DFT results

RuWN₂ in P4/mmm, tetragonal / PBE / cell volume per atom: 10.2 Å^3/atom